ZnO(10$\bar{1}$0) (wurtzite), fluorinated, 11.9 F per square nanometre, surface Zn atom (bonded to F, and to C of the adsorbate; 0.4 Å above the adsorbate-free surface's top heavy atom) beside reacted GaMe3 (split into C2H6Ga (on F and O) and CH3 (on Zn)), coverage 0.75 × 10¹⁴ cm⁻²; HSE06 ΔSCF on r²SCAN+rVV10 geometries (remark: its lab check passed, but had no case like this; the surface is metastable, as it has a lower form; its calibration, in a metal, may not carry over; other products may be lower); core-level Zn 2p3/2 binding energy (from the vacuum level of the adsorbate-free surface, calibrated to one measured line) 1029.41 eV